First-principles data

Ru(CO)4(a) → Ru(CO)3(a) + CO(a) on Ru(0001) precovered with 7.9 × 10¹⁴ NH/cm² (in-plane cell area 1.02 nm²) was studied in rev-vdW-DF2 (remark: the layer rearranges into a higher form than its reference, and a lower one may exist), where its length of the breaking Ru-C bond in the transition state equals 2.60 Å, its magnitude of the imaginary frequency at the transition state in the rigid-slab approximation equals 189 cm-1, its net Bader charge of the adsorbate at the transition state equals -0.92 e and its change in forward activation energy on including zero-point energy equals -0.03 eV.